Computed values

formula & case & functional & remark & IR intensity per cell with the field normal to the surface [km/mol] \\
\hline
α-cristobalite SiO$_{2}$(101) surface with 4.9 single silanol groups per nm² & band of the rock of CH3 bonded to N (mixed with the antisymmetric deformation of CH3 bonded to N; the highest in wavenumber of 3 such; 2 modes per cell) at the reacting site after the step O-Mo(NMe2)3* → O-MoH(NMe2)2* + MeN=CH2 (earlier: Mo(NMe2)4 binds at O-H and loses NMe2 as HNMe2), slab model with a cell area of 1.6 nm² & r2SCAN+rVV10 & not checked against measurements; the product may have lower forms & 5.1 \\